DFT results

1. Ga2Ni4ScY (space group P-6m2): r2SCAN+rVV10 E_f -0.56 eV/atom
2. stannite Cu2S4SnZn: DFT-LDA minimum optical phonon frequency ω_min at the Γ point (imaginary modes negative) 76.77 cm^-1
3. F4LaLu3O4 (space group Imm2): DFT (r2SCAN) (remark: doubtful) hole conductivity effective mass (directional harmonic mean) 3.345 m_e
4. InAsS4 (space group I-4): hybrid DFT (HSE06) theoretical direct band gap 3.364 eV, hole conductivity effective mass (directional harmonic mean) 0.946 m_e
5. BiS2Sc (space group C2/c), -2.4% uniaxial strain along [010]: MACE-MPA-0 (machine-learned potential) (remark: without LO-TO splitting) highest-frequency Γ mode without LO–TO splitting 332 cm^-1
6. CsCl-type AlRh, +1% uniaxial strain along [110]: v2-sregTM theoretical energy band gap 0.00 eV
7. Pd4AuSn (space group C2/m), +1.5% uniaxial strain along [001]: DFT (r2SCAN) minimum optical phonon frequency ω_min at the Γ point (imaginary modes negative) 93.34 cm^-1
8. Heusler Co2MnSi, -1% biaxial strain in the (001) plane: LAK density of states within about 0.2 eV of the Fermi energy 0.264 states/eV per atom, ⟨v_F⟩ 6.071 10⁵ m/s, electron spin polarization in an energy window around E_F 91.72 %, maximum site-projected spin moment 3.195 μB [experiment: unstrained Co2MnSi (Heusler, Fm-3m): ordered moment 3.57 μB (for Mn)]
9. BaSe4Sn2Sr (space group P2/m): PET-OMat-S (machine-learned potential) (remark: without LO-TO splitting) highest-frequency Γ mode without LO–TO splitting 143 cm^-1
10. AsLaSSr (space group R3m), +3.6% shear strain between [11-20] and [0001]: hybrid DFT (HSE06) theoretical energy band gap 1.29 eV
11. MgY2B6 (space group P6/mmm): PET-MAD-S 1.6 (machine-learned potential) bulk modulus 136 GPa
12. Ba4BiOSb (space group I4mm): DFT (PBEsol) single-crystal elastic constant C13 19.82 GPa, single-crystal elastic constant C33 54.52 GPa, single-crystal elastic constant C44 15.83 GPa, ν_VRH 0.263, longitudinal acoustic velocity (polycrystalline average) 3.170 km/s, isotropic aggregate V_S 1.797 km/s
13. AgHg2InSe4 (space group I-42m), -1% biaxial strain in the (001) plane: DFT (PBEsol) (remark: without LO-TO splitting) highest-frequency Γ mode without LO–TO splitting 200 cm^-1
14. Br4CaK2 (space group C2/m): DFT (PBEsol) atomic volume 32.8 Å3/atom
15. Ba2CN2Br2 (space group C2/m), -1% biaxial strain in the (001) plane: DFT (r2SCAN) energy relative to the unstrained structure 0.742 meV atom⁻¹, mean in-plane normal stress in the tension-positive convention -0.447 GPa
16. Ti4Pt4SiGe3 (space group P-43m): DFT (r2SCAN) E_f -1.01 eV/atom